Calculated properties

r²SCAN+rVV10 predicts that Pb(Ti) in ordered TiCl1.5I1.5 (#38) (1/8 substitution) (remark: doubtful: the cells may differ in a second way, such as a distortion that only some of them made, so their differences needn't come from the stated change) has a net spin moment of the cell of 6 μB and a largest spin moment on one atom of 1.013 μB. r²SCAN+D3(BJ) predicts that Cl(Ge) in FeSi-type RuGe (1/16 substitution) has a net spin moment of the cell of 1 μB and a largest spin moment on one atom of 0.224 μB. r2SCAN gives Ir substituting for Ca in rock-salt CaO (Fm-3m) (1 in 16) a net spin moment of the cell of 1 μB. r2SCAN gives Sn(Bi) in β-KP2BiSe6 (1/4 substitution) a net spin moment of the cell of 1 μB and a largest spin moment on one atom of 0.148 μB. AM05 predicts that Lu(i)^0 in La3LuO6 (#148) (40 atoms/cell) has a net spin moment of the cell of 1 μB and a largest spin moment on one atom of 0.069 μB. r2SCAN predicts that a neutral F interstitial in CsSc2F7 (Cmmm) (30-atom cell) has a net spin moment of the cell of 1 μB and a largest spin moment on one atom of 0.489 μB. optB88-vdW predicts that a neutral Cd vacancy (site 2 of 2) in CdO (Pmmn) (24-atom cell) has a net spin moment of the cell of 2 μB and a largest spin moment on one atom of 0.392 μB. r2SCAN gives Si(P) in NaAlPO4F (#15) (1/4 substitution) a net spin moment of the cell of 1 μB and a largest spin moment on one atom of 0.278 μB. PBEsol gives V(Tl)^0 (4-fold site) in Tl2CuAsO4 (#4) (32 atoms/cell) (remark: doubtful) a net spin moment of the cell of 1 μB. PBEsol gives a neutral Cl interstitial in RbNiInCl6 (P312) (27-atom cell) a net spin moment of the cell of 5 μB and a largest spin moment on one atom of 1.284 μB. LDA gives I(Te) (site 1 of 3) in WMoSTe3 (#8) (1/12 substitution) (remark: doubtful) a net spin moment of the cell of 0.041 μB and a largest spin moment on one atom of 0.015 μB. r²SCAN+rVV10 predicts that a Zn dopant on a B site in LiBaBO3 (P21/c) (site fraction 1/8) has a net spin moment of the cell of 1 μB and a largest spin moment on one atom of 0.311 μB. r²SCAN+rVV10 predicts that V(O)^0 (next to 1 Ge) in Ba2FeGe2O7 (#113) (48 atoms/cell) has a net spin moment of the cell of 16 μB and a largest spin moment on one atom of 3.440 μB. r2SCAN gives S(O) (site 3 of 4) in K6CuSi2O8 (#2) (4.17% S doping) a net spin moment of the cell of 3 μB and a largest spin moment on one atom of 0.608 μB. DD-RSH-CAM predicts that W(Ga) in Ga2S2Te (#109) (1/16 substitution) (remark: doubtful: a missing or small moment may come from starting with too little spin, or none) has a net spin moment of the cell of 1 μB and a largest spin moment on one atom of 0.845 μB. rVV10 gives P substituting for S (site 1 of 2) in AsS (P212121) (1 in 16) a net spin moment of the cell of 1 μB and a largest spin moment on one atom of 0.384 μB. EV93 predicts that Cd substituting for Y in BaYF5 (C2/c) (1 in 4) has a net spin moment of the cell of 1.001 μB and a largest spin moment on one atom of 0.124 μB. PBEsol gives Fe substituting for Ge in ilmenite-type ZnGeO3 (R-3) (1 in 8) a net spin moment of the cell of 1.999 μB and a largest spin moment on one atom of 1.673 μB. PBEsol predicts that Rh substituting for Si in SrSiO3 (Pm-3m) (1 in 8) has a net spin moment of the cell of 1 μB and a largest spin moment on one atom of 0.414 μB. r²SCAN+rVV10 gives Mn substituting for Cu (site 1 of 2) in YbCu2 (P63/mmc) (1 in 24) a net spin moment of the cell of 4.283 μB and a largest spin moment on one atom of 3.748 μB. PBEsol predicts that Bi(V) in HfVO4 (#12) (1/6 substitution) has a net spin moment of the cell of 4 μB and a largest spin moment on one atom of 0.688 μB. r2SCAN gives a neutral As vacancy in Al5P3As2 (C2) (30-atom cell) a net spin moment of the cell of 1 μB and a largest spin moment on one atom of 0.075 μB. rMS-RPBEl predicts that Bi(Zr) in Ba2ZrTiO6 (#99) (1/4 substitution) (remark: doubtful) has a net spin moment of the cell of 0.954 μB. r2SCAN gives In(Hf) (site 1 of 2) in Hf2GeSiO8 (#5) (1/4 substitution) a net spin moment of the cell of 0.999 μB and a largest spin moment on one atom of 0.092 μB. PBEsol gives V(Br)^0 (site 1 of 2) in CsSnFBr2 (#2) (30 atoms/cell) (remark: doubtful: it relaxed to a cell whose proportions differ from the given one's by over 8%) a net spin moment of the cell of 1 μB and a largest spin moment on one atom of 0.054 μB. HSE06 gives W(Ti) (site 2 of 2) in Ti3CrN4 (#47) (1/12 substitution) (remark: doubtful) a net spin moment of the cell of 10.04 μB. LDA gives Y(Ca) in cubic perovskite rubidium calcium hydride (12.5% Y doping) (remark: doubtful) a net spin moment of the cell of 0.323 μB and a largest spin moment on one atom of 0.150 μB. N12 gives Ir(In) in CuAu-type copper indium sulfide (1/8 substitution) (remark: doubtful: the moment doesn't fit the electron count, so bands are partly filled on this k-mesh) a net spin moment of the cell of 0.654 μB and a largest spin moment on one atom of 0.316 μB. MS-PBEl predicts that a neutral F interstitial in CsLaPbF6 (P3) (27-atom cell) has a net spin moment of the cell of 1.001 μB and a largest spin moment on one atom of 0.328 μB. TPSS predicts that Cd substituting for Tl in KTl2TaSe4 (I-42m) (25% Cd) (remark: doubtful) has a net spin moment of the cell of 0.333 μB and a largest spin moment on one atom of 0.087 μB. PBEsol predicts that Co(Li) in CsLiHgSe2 (#119) (1/5 substitution) has a net spin moment of the cell of 2.075 μB and a largest spin moment on one atom of 1.900 μB. HSE06+D3(BJ) predicts that V(In)^0 (next to 1 Ga and 3 S) in In2GaSe2S (#156) (36 atoms/cell) (remark: doubtful) has a net spin moment of the cell of 0.500 μB and a largest spin moment on one atom of 0.050 μB.